Task: estimate the diffusion Monte Carlo on cohesion (with LDA's fixed nodes, against r²SCAN) result for rutile-type silica.
Answer: correction by diffusion Monte Carlo to the cohesive energy 0.04 eV per atom

Q: What does diffusion Monte Carlo on cohesion (with LDA's fixed nodes, against r²SCAN) give for beryllium nitride (Be₃N₂) in Ia3̄?
A: The correction by diffusion Monte Carlo to the cohesive energy is -0.22 eV per atom.

Task: estimate the diffusion Monte Carlo on cohesion (with LDA's fixed nodes, against r²SCAN) result for Be₆P₃N in Ia3̄.
Answer: correction by diffusion Monte Carlo to the cohesive energy -0.31 eV per atom

Task: estimate the diffusion Monte Carlo on cohesion (with LDA's fixed nodes, against r²SCAN+rVV10) result for SbO(AsO₄) in C2/c.
Answer: correction by diffusion Monte Carlo to the cohesive energy 0.00 eV per atom

Task: estimate the diffusion Monte Carlo on cohesion (with LDA's fixed nodes, against r²SCAN) result for SbF3 in Ama2.
Answer: correction by diffusion Monte Carlo to the cohesive energy -0.04 eV per atom

Q: What does diffusion Monte Carlo on cohesion (with LDA's fixed nodes, against r²SCAN) give for Cs₃SI in Pnma?
A: The correction by diffusion Monte Carlo to the cohesive energy is 0.11 eV per atom.

Task: estimate the diffusion Monte Carlo on cohesion (with LDA's fixed nodes, against r²SCAN+rVV10) result for TeO2F2 in P21/c.
Answer: correction by diffusion Monte Carlo to the cohesive energy -0.46 eV per atom

Q: What does diffusion Monte Carlo on cohesion (with LDA's fixed nodes, against r²SCAN) give for Be₆C₂O₃ in R3̄c?
A: The correction by diffusion Monte Carlo to the cohesive energy is -0.22 eV per atom.

Task: estimate the diffusion Monte Carlo on cohesion (with LDA's fixed nodes, against r²SCAN) result for cesium sulfide (Cs₂S) in Fm3̄m.
Answer: correction by diffusion Monte Carlo to the cohesive energy 0.07 eV per atom

Q: What does diffusion Monte Carlo on cohesion (with LDA's fixed nodes, against r²SCAN) give for β-strontium aluminate in P6₃?
A: The correction by diffusion Monte Carlo to the cohesive energy is -0.03 eV per atom.

Task: estimate the diffusion Monte Carlo on cohesion (with LDA's fixed nodes, against r²SCAN) result for boron carbide (B₄C) in Cm.
Answer: correction by diffusion Monte Carlo to the cohesive energy -0.12 eV per atom

Task: estimate the diffusion Monte Carlo on cohesion (with LDA's fixed nodes, against r²SCAN) result for NaCl-type barium selenide.
Answer: correction by diffusion Monte Carlo to the cohesive energy -0.03 eV per atom